Simulation summary

DFT-HSE06 gives Ag4CuAuV2Te8 (I-4m2) (remark: doubtful: it includes the strain energy of another functional's geometry) an Ag2CuVTe4–Ag2AuVTe4 mixing energy (P-42m endmembers as reference) of 1.029 meV/atom.